Calculated properties

Calculations on LiAlPF (space group P63mc) with PBEsol yield a me* of 0.14 m₀.
Calculations on rock-salt LiBr (space group Fm-3m) (at 1.5 GPa) with PBEsol yield a me* of 0.34 m₀.
Calculations on Al3As2Sb (space group P3m1) (+4.5% shear deformation between [11-20] and [1-100]) with PBE yield a me* of 0.09 m₀.
With PBEsol, we obtain for Hf2N2O (space group P-3m1) a me* of 0.51 m₀.
With PBEsol+U, we obtain for titanium orthosilicate (space group P2) (remark: doubtful) a me* of 6.83 m₀.
Calculations on Ba2SnZrO6 (space group P4/mmm) with r2SCAN yield a me* of 0.33 m₀.
Calculations on RbKNb2O6 (space group P4/mmm) (uniaxially strained by +1.6% along [001]) with TPSS yield a me* of 0.39 m₀.
With PBEsol, we obtain for ScInAl2N4 (space group P-42m) a me* of 0.27 m₀.